{"formula": "intermetallic YAgZnAl2", "sg": "No. 107", "xc": "MACE-MPA-0 (machine-learned potential)", "lowest q = 0 optical phonon frequency ν_opt (minus sign if imaginary) [1/cm]": 86.53}